Calculated properties

Task: estimate the r²SCAN (our DFT code, on a learned potential's structure, coarse mesh) result for the Cu Σ9(114) grain boundary (structure 2).
Answer: γ_GB 0.779 J/m2

Task: estimate the r2SCAN meta-GGA result for a (112̄4) GB in Ru (model 2).
Answer: γ_GB 2.08 J/m2, grain boundary expansion 0.269 angstrom and specific resistance 0.73 fΩ m²

Task: estimate the LDA (VASP, on a learned potential's structure, mesh ang: 45) result for a Σ5(210) grain boundary in Mo.
Answer: γ_GB 2.157 J/m2